SiH$_2$I$_2$* dissociation into SiHI$_2$* and H* on Si-terminated TaSi$_2$(10$\bar{1}$2) with 6.5 preadsorbed I atoms per nm² (A = 1.53 nm²) was studied in harmonic transition-state theory on r²SCAN+rVV10//rev-vdW-DF2 (remark: the same calculation in rev-vdW-DF2 missed its lab check on clean surfaces' barriers; the barrier may be far too high, as the path may not begin at the reactant's lowest pose; the surface itself rearranges; the search may have missed a lower arrangement of the layer; a lower path, on which other bonds change too, may exist; any barrier to entering the layer is left out), where its log10(reaction probability per collision from the gas) at 300 °C, site blocking by the layer ignored equals -21.2.

Within harmonic transition-state theory on optB88-vdW//rev-vdW-DF2, F transfer to the surface (MoF$_6$* → MoF$_5$* + F*) on the Si-terminated (112) slab of tetragonal MoSi$_2$ with a preadsorbed H layer of 7.3 atoms nm⁻² (A = 1.24 nm²) (remark: the same calculation in rev-vdW-DF2 missed its lab check on clean surfaces' barriers; the surface itself rearranges; the layer rearranges into a higher form than its reference, and a lower one may exist; any barrier to entering the layer is left out; the saddle is mainly another motion than the bond's breaking; may be too fast, as any rise to the separated fragments isn't counted) is found to have a log10(reaction probability per collision from the gas) at 300 °C, site blocking by the layer ignored of 0.0.

the reaction Rh(EtCp)(chd)* → Rh(chd)* + (EtCp)* on Rh(111) precovered with 7.6 CO per nm² (1.57 nm² cell, chd: 1,3-cyclohexadiene) was studied in harmonic transition-state theory on optB88-vdW//rev-vdW-DF2 (remark: the same calculation in rev-vdW-DF2 missed its lab check on clean surfaces' barriers; a lower path may have been missed; any barrier to entering the layer is left out; DFT didn't follow the whole path; may be too fast, as any rise to the separated fragments isn't counted), where its log10(reaction probability per collision from the gas) at 300 °C, site blocking by the layer ignored equals 0.0.

the reaction Mo(CH2CHCH2)Cp(CO)2* → MoCp(CO)2* + CH2CHCH2* on Mo(110) precovered with 11.4 O per nm² (A = 1.75 nm²) was studied in harmonic transition-state theory on optB88-vdW//rev-vdW-DF2 (remark: the same calculation in rev-vdW-DF2 missed its lab check on clean surfaces' barriers; the layer has a lower arrangement that the search missed; the layer rearranges into a higher form than its reference, and a lower one may exist; may be too fast, as any rise to the separated fragments isn't counted), where its log10(reaction probability per collision from the gas) at 300 °C, site blocking by the layer ignored equals -0.1.

the reaction HCHO* → HCO* + H* on Ir(111) precovered with 2.9 PF3 per nm² (1.03 nm² cell) was studied in harmonic transition-state theory on RPBE//rev-vdW-DF2 (remark: any barrier to entering the layer is left out; the saddle is mainly another motion than the bond's breaking), where its log10(reaction probability per collision from the gas) at 300 °C, site blocking by the layer ignored equals -3.8.

Within harmonic transition-state theory on RPBE//rev-vdW-DF2, CH$_3$CH(CH$_3$)OH(ads) → CH$_3$C(CH$_3$)OH(ads) + H(ads) on Ru(0001) with 1.3 nm⁻² of preadsorbed 2,3-dimethylbutadiene (1.59 nm² cell, dmbd: 2,3-dimethylbutadiene) (remark: any barrier to entering the layer is left out; may be too fast, as any rise to the separated fragments isn't counted) is found to have a log10(reaction probability per collision from the gas) at 300 °C, site blocking by the layer ignored of -14.8.

Within harmonic transition-state theory on optB88-vdW//rev-vdW-DF2, the elementary step RuCl₂(CO)₃* → RuCl(CO)₃* + Cl* on RuAl(100) (Al termination) with CH₃ pre-adsorbed at 5.6 per nm² (1.07 nm² cell) (remark: the same calculation in rev-vdW-DF2 missed its lab check on clean surfaces' barriers; the layer rearranges into a higher form than its reference, and a lower one may exist; any barrier to entering the layer is left out; may be too fast, as any rise to the separated fragments isn't counted) is found to have a log10(reaction probability per collision from the gas) at 300 °C, site blocking by the layer ignored of 0.0.

Within harmonic transition-state theory on optB88-vdW//rev-vdW-DF2, the reaction IrCl(CO)3* → Ir(CO)3* + Cl* on Si-terminated IrSi(011) (axes b < a < c) precovered with 7.6 Cl per nm² (A = 1.57 nm²) (remark: the same calculation in rev-vdW-DF2 missed its lab check on clean surfaces' barriers; the barrier may be far too high, as the path may not begin at the reactant's lowest pose; the layer rearranges into a higher form than its reference, and a lower one may exist; may be too fast, as any rise to the separated fragments isn't counted) is found to have a log10(reaction probability per collision from the gas) at 300 °C, site blocking by the layer ignored of -9.2.

the reaction NiCp(NO)* → Ni(cyclo[CCHCHCHCH])(NO)* + H* on Ni/Si-terminated NiSi(111) precovered with 5.2 Cl per nm² (1.16 nm² cell) was studied in harmonic transition-state theory on r²SCAN+rVV10//rev-vdW-DF2 (remark: the same calculation in rev-vdW-DF2 missed its lab check on clean surfaces' barriers; the barrier may be too high, as the path starts above the reactants' lowest state; the layer rearranges into a higher form than its reference, and a lower one may exist; the search may have missed a lower arrangement of the layer; may be too fast, as any rise to the separated fragments isn't counted), where its log10(reaction probability per collision from the gas) at 300 °C, site blocking by the layer ignored equals -7.2.

Within harmonic transition-state theory on optB88-vdW//rev-vdW-DF2, the reaction SiH$_3$N(CH$_3$)$_2$* → N(CH$_3$)$_2$* + SiH$_3$* on Si-terminated tetragonal WSi$_2$(112) precovered with 18.5 W per nm² (A = 1.24 nm²) (remark: the same calculation in rev-vdW-DF2 missed its lab check on clean surfaces' barriers; the barrier may be too high, as the path starts above the reactants' lowest state; the layer is metastable; may be too fast, as any rise to the separated fragments isn't counted; further bonds break past the saddle) is found to have a log10 of the reactive sticking coefficient at 300 °C of 0.0.

the reaction SiH3N(CH3)2* → N(CH3)2* + SiH3* on Si-terminated CoSi2(111) precovered with 2.7 Me-amd per nm² (1.49 nm² cell, Me-amd: N,N'-dimethylacetamidinate) was studied in harmonic transition-state theory on r²SCAN+rVV10//rev-vdW-DF2 (remark: the same calculation in rev-vdW-DF2 missed its lab check on clean surfaces' barriers; the layer has a lower arrangement that the search missed; the layer rearranges into a higher form than its reference, and a lower one may exist; only an estimate, as no saddle converged; may be too fast, as any rise to the separated fragments isn't counted), where its log10(reaction probability per collision from the gas) at 300 °C, site blocking by the layer ignored equals -12.1.

the reaction Ni(CH2CHCH2)(Cp)* → Ni(CH2CHCH2)* + (Cp)* on Al/Ni-terminated NiAl(110) precovered with 3.0 (Cp) per nm² (A = 1.64 nm²) was studied in harmonic transition-state theory on RPBE//rev-vdW-DF2 (remark: the barrier may be too high, as the path starts above the reactants' lowest state; DFT didn't follow the whole path; may be too fast, as any rise to the separated fragments isn't counted), where its log10(reaction probability per collision from the gas) at 300 °C, site blocking by the layer ignored equals -36.2.